DFT results

Ca2YAgTe4 (I4/mmm), neutral missing tellurium atom (VTe), Te-rich; r2SCAN+rVV10; defect formation energy 2.62 eV
orthorhombic LaGaO3 (Pnma), neutral missing oxygen atom (VO), O-rich; r2SCAN; defect formation energy 5.66 eV
LiPr4CuO8 (Cmmm), neutral missing oxygen atom (VO), O-rich; r2SCAN; defect formation energy 0.79 eV
MgHfSi2Te6 (R3), neutral missing magnesium atom (VMg), Mg-rich; r2SCAN; defect formation energy 3.65 eV
NiRh3O8 (P2), neutral O vacancy, O-rich; r2SCAN; defect formation energy 2.21 eV
Sr2MnTiO6 (P4/mmm), neutral missing oxygen atom (VO), O-rich; r2SCAN; defect formation energy 2.54 eV
Ba7Ta8O24 (Pm-3m), neutral missing oxygen atom (VO), O-rich; r2SCAN; defect formation energy 6.92 eV
Pd2ThS4 (I41/a), neutral S vacancy, S-rich; r2SCAN+rVV10; defect formation energy 2.81 eV
CaY3CuAu3GaSi3 (P63/mmc), neutral missing copper atom (VCu), Cu-rich; r2SCAN; defect formation energy 1.77 eV
PbTi15O32 (P-4m2), neutral missing oxygen atom (VO), O-rich; r2SCAN; defect formation energy 1.68 eV
Zr5AgHg2 (I4/mcm), neutral missing mercury atom (VHg), Hg-rich; r2SCAN; defect formation energy 2.60 eV
SrPbS2 (R-3m), neutral missing lead atom (VPb), Pb-rich; r2SCAN+rVV10; defect formation energy 3.26 eV
Tl2CuVSe4 (Fddd), neutral missing copper atom (Va_{Cu}), Cu-rich; r2SCAN+rVV10; defect formation energy 1.10 eV
Mg2CoNiIr2 (Ama2), neutral Mg vacancy, Mg-rich; r2SCAN; defect formation energy 2.79 eV
Pb2HfS4 (Pbam), neutral S vacancy, S-rich; r2SCAN+rVV10; defect formation energy 2.83 eV
Mo2NiPt3 (Pmmm), neutral missing nickel atom (VNi), Ni-rich; r2SCAN; defect formation energy 1.94 eV
LuCuThS4 (P4122), neutral S vacancy, S-rich; r2SCAN; defect formation energy 3.85 eV
Be13C5N2 (P4/mmm), neutral missing nitrogen atom (VN), N-rich; r2SCAN; defect formation energy 5.37 eV
KSbO3-type La3Ir3O11, neutral missing oxygen atom (VO), O-rich; r2SCAN; defect formation energy 2.77 eV
CaLa2Y2W2O12 (C2/m), neutral W vacancy, W-rich; r2SCAN; defect formation energy 3.82 eV
Ca2CdZnAs2S (R3m), neutral missing sulfur atom (VS), S-rich; r2SCAN+rVV10; defect formation energy 5.32 eV
Ba2HfTiO6 (Fm-3m), neutral missing oxygen atom (VO), O-rich; r2SCAN; defect formation energy 6.28 eV
Ca8AuB5N10 (P4/mmm), neutral missing nitrogen atom (VN), N-rich; r2SCAN; defect formation energy 1.89 eV
Mg8Rh4BeB23 (Pm), neutral Mg vacancy, Mg-rich; r2SCAN; defect formation energy 2.40 eV
Bi7Ta3O18 (P1), neutral missing oxygen atom (VO), O-rich; r2SCAN; defect formation energy 3.12 eV
Zn2SiS4 (C2221), neutral Zn vacancy, Zn-rich; r2SCAN; defect formation energy 3.16 eV
Zn3HfZr5N9 (Cm), neutral missing zinc atom (VZn), Zn-rich; r2SCAN; defect formation energy 0.07 eV
Ca6RuO8 (Fm-3m), neutral missing oxygen atom (VO), O-rich; r2SCAN; defect formation energy 4.99 eV
Ba4AsTe2Br (Cmmm), neutral Br vacancy, Br-rich; r2SCAN+rVV10; defect formation energy 4.35 eV
MoSeS (P-3m1), neutral missing selenium atom (VSe), Se-rich; r2SCAN+rVV10; defect formation energy 2.70 eV
Ce2AlN3 (C2/c), neutral missing nitrogen atom (VN), N-rich; r2SCAN; defect formation energy 3.39 eV
Pt3In2 (Pnma), neutral missing platinum atom (VPt), Pt-rich; r2SCAN; defect formation energy 0.34 eV